First-principles data

| formula | space group | functional | magnetization M [Bohr magnetons per atom] |
|---|---|---|---|
| SnBrCl | Pnma | DFT (r2SCAN) | 0.00 |